Within DD-RSH-CAM, Pt_Sb in stibnite (Sb₂S₃) (at the 4c position, 5 × S at ⟨d⟩ = 2.70 Å) (remark: this charge state isn't settled) is found to have a nearest-neighbour distance dNN of Pt (neighbour: S), charge -1 of 2.36 angstrom, a displacement of Pt from the lattice site in charge state -1 of 0.19 angstrom, a nearest-neighbour distance dNN of Pt (neighbour: S), charge -3 of 2.25 angstrom and a displacement of Pt from the lattice site in charge state -3 of 1.41 angstrom.